| formula | space group | case | functional | remark | ω_max(Γ) [cm⁻¹] |
|---|---|---|---|---|---|
| BaSr2O3 | P-3m1 | under uniaxial strain of -3% in the [0001] direction | RPBE | without LO-TO splitting | 410 |
| KRbBi2F8 | P2/m | - | SevenNet-0+D3(BJ) (machine-learned potential) | without LO-TO splitting | 420 |
| TiTaC2 | Pmmn | under uniaxial strain of +2.4% in the [100] direction | MACE-MPA-0 (machine-learned potential) | without LO-TO splitting | 662 |
| Ta2SiGe | Pmm2 | +1.5% uniaxial strain along [010] | r2SCAN meta-GGA | without LO-TO splitting | 363 |